DFT results

AuHfN (No. 139), (100) facet, 5.8 Å film by optB88-vdW → calculated band gap 0.00 eV
CdHgS₃Zn (No. 4), (100) facet, 6.0 Å film by HISS → calculated band gap 3.22 eV
IrMnTi₄, slab model of the (110) surface, about 8 Å thick, with Co for the outermost Ir by DFT-HSE06 → calculated band gap 0.00 eV
O₇Sr₂V₂, slab model of the (110) surface, about 12 Å thick (on the ordered crystal's own axes), with Se for the outermost O by DFT-HSE06 → calculated band gap 3.19 eV
Ca₃Ga₄Si₂, slab model of the (110) surface, about 8 Å thick (on the ordered crystal's own axes), with Sr for the outermost Ca by DFT (LDA) → calculated band gap 0.00 eV
HfZrMoZn (F-43m), (110) surface, 7.0 Å film by HSEsol+SOC → calculated band gap 0.00 eV
Pt6Ni5Al (C2/m), (100) surface, 6.5 Å film by DFT-HSE06 → calculated band gap 0.00 eV
InSb5Te9 (Cm), sheet, 2 layers by HISS → calculated band gap 0.61 eV
Ti3Pt5 (P4/mmm), (110) surface, 11.7 Å film by DFT-PBEsol → calculated band gap 0.00 eV
BiSc₂Te₃Y₂ (No. 65) by DFT-HSE06 → calculated band gap 0.00 eV
Ca4Bi2O (I4/mmm) by DD-r2SCANH → calculated band gap 1.59 eV
NaP, slab model of the (001) surface, about 10 Å thick by HSEsol → calculated band gap 1.73 eV
CuHf₆Te₂, slab model of the (10-10) surface, about 13 Å thick (on the ordered crystal's own axes), with Sn for the outermost Hf by DFT-HSE06 → calculated band gap 0.00 eV
AlBaCu₂ (No. 194), (10-10) facet, 7.4 Å film by DFT-r2SCAN → calculated band gap 0.00 eV
Ag₂MgSe₄Ti (No. 82) by HISS → calculated band gap 2.41 eV
Rh₄Sc₃Zn (No. 166), (10-10) facet, 3.8 Å film by HISS → calculated band gap 0.00 eV
FeSc₆Zn₅ (No. 71) by DFT-HSE06 → calculated band gap 0.00 eV
CoCu₃Ni (No. 160), (11-20) facet, 5.0 Å film by HISS → calculated band gap 0.00 eV
Co₄P₄SeTe₃ (No. 7) by GW (G0W0@PBEsol) → calculated band gap 0.71 eV
Cd₂Li₃Rb₃S₆Zn (No. 22) by DFT-HSE06 → calculated band gap 3.23 eV
ordered YTe₀.₅S₀.₅ (No. 194), (11-20) facet, 10.0 Å film by DFT-HSE06 → calculated band gap 0.00 eV
Ni4AgAl5 (P4/mmm), (101) surface, 11.3 Å film by DFT-PBEsol → calculated band gap 0.00 eV
TaIrAl (P-62m), (10-10) surface, 19.3 Å film by DFT (LDA) → calculated band gap 0.00 eV
AsBaCu (No. 109), (110) facet, 7.8 Å film by DFT-HSE06 → calculated band gap 1.04 eV
TiPdNiAl (F-43m), (110) surface, 6.4 Å film by DFT-PBEsol → calculated band gap 0.00 eV
Al₅Ni₃Ru₂ (No. 65), (100) facet, 6.1 Å film by DFT-HSE06 → calculated band gap 0.00 eV
V3N2 (R-3c), (0001) surface, 9.4 Å film by DFT-PBEsol → calculated band gap 0.00 eV
AlGaGe, slab model of the (110) surface, about 11 Å thick (on the ordered crystal's own axes), with Mg for the outermost Al by DFT-HSE06 → calculated band gap 0.00 eV
Ca₃O₁₂SrZr₄ (No. 6) by DFT-HSE06 → calculated band gap 5.59 eV
CaGa₂LaPd₄ (No. 187), (11-20) facet, 10.9 Å film by DFT-HSE06 → calculated band gap 0.00 eV
ordered MgS₀.₅Te₀.₅ (No. 160), (11-20) facet, 6.4 Å film by HISS+SOC → calculated band gap 3.41 eV
AlPd₄ZnZr₂ (No. 164) by vdW-DF3-opt2 → calculated band gap 0.00 eV